Computed values

DFT-LDA gives orthorhombic LiCaSi2 [No. 62] a density of states N(E) averaged over approximately EF ± 0.4 eV of 0.297 states/eV per atom.
HSE06 hybrid DFT gives a neutral C interstitial in Fe2CoNi3 [Cmmm] (36-atom cell) a density of states N(E) averaged over approximately EF ± 0.4 eV of 0.279 states/eV per atom, a spin polarization around the Fermi energy of -17.41 %, a net spin magnetization integrated over the cell of 60.65 Bohr magnetons and a largest single-site spin moment (m_max) of 3.347 Bohr magnetons.